According to r2SCAN meta-GGA, B2 Be2 Hf1 Ta1 in #194 has a shear modulus of 209 GPa and a Young's modulus of 475 GPa.